o-HfO2 (space group Pca21) | r²SCAN, of the electrons alone, at long wavelengths | birefringence magnitude: 0.052 | RI: 2.168 [lab value: HfO2 (phase not stated): refractive index = 1.95 (infrared)]